{"compound": "Ba8Sr6Ir", "space_group": "R-3", "system": "neutral vacancy on the Sr sublattice (VSr), supercell of 30 atoms", "method": "r2SCAN", "mean outward shift of the defect site's first shell of neighbours [Å]": -0.011, "largest shift of a host atom [Å]": 0.151}
{"compound": "RbK2SbBr6", "space_group": "R3", "system": "neutral vacancy on the Sb sublattice (VSb), supercell of 40 atoms", "method": "r2SCAN", "mean outward shift of the defect site's first shell of neighbours [Å]": -0.127, "largest shift of a host atom [Å]": 0.711}
{"compound": "ordered Sn0.5Ge0.25Si0.25", "space_group": "P-3m1", "system": "neutral vacancy on the Si sublattice (VSi), supercell of 32 atoms", "method": "r2SCAN", "mean outward shift of the defect site's first shell of neighbours [Å]": -0.487, "largest shift of a host atom [Å]": 2.005}
{"compound": "Ti4GaGe7", "space_group": "C2", "system": "neutral Ge vacancy (site 2 of 5), 48-atom cell", "method": "r2SCAN", "remark": "doubtful: the result may have an error that comes from the set-up or the analysis", "mean outward shift of the defect site's first shell of neighbours [Å]": -0.041}